Calculations on NH3 adsorbed on the Ir(100) surface with rev-vdW-DF2 yield a smallest bond length between N of the adsorbate and Ir of the surface of 2.14 angstrom and a N–H bond length in the adsorbate of 1.02 angstrom.